DFT results

## Ta4Nb4CN3 (#156), substitutional antimony on the tantalum site (site 2 of 4), 1 in 16
optPBE-vdW results
average DOS within approximately ±0.4 eV of the Fermi level: 0.458 states/eV per atom

## Fe2CoPt3 (#123), substitutional nickel on the cobalt site, 25% Ni
PBEsol results
average DOS within approximately ±0.4 eV of the Fermi level: 0.944 states/eV per atom
spin polarisation near the Fermi level: -38.73 %
cell spin magnetic moment: 33.5 μB
highest spin magnetic moment among all atomic sites: 2.917 μB

## Zr2InN (P63/mmc), B substituting for N, 1 in 8
HSEsol results
average DOS within approximately ±0.4 eV of the Fermi level: 0.319 states/eV per atom

## CaYPt4In2 (#187)
HSE12s results
average DOS within approximately ±0.4 eV of the Fermi level: 0.374 states/eV per atom

## Mg8PdAu2 (Immm)
r2SCAN results
average DOS within approximately ±0.4 eV of the Fermi level: 0.321 states/eV per atom

## Pd6Cu5Ge (Immm), neutral Cu vacancy (next to 8 Pd), 24-atom cell
optPBE-vdW results
average DOS within approximately ±0.4 eV of the Fermi level: 0.298 states/eV per atom

## FeNi4Zn3 (#123), substitutional silver on the nickel site (next to 4 Fe, 4 Ni and 4 Zn), 12.5% Ag
PBEsol results
average DOS within approximately ±0.4 eV of the Fermi level: 0.537 states/eV per atom
spin polarisation near the Fermi level: -28.67 %
cell spin magnetic moment: 6.436 μB
highest spin magnetic moment among all atomic sites: 2.675 μB

## hexagonal Laves phase Be2W
HSE06 results
average DOS within approximately ±0.4 eV of the Fermi level: 0.181 states/eV per atom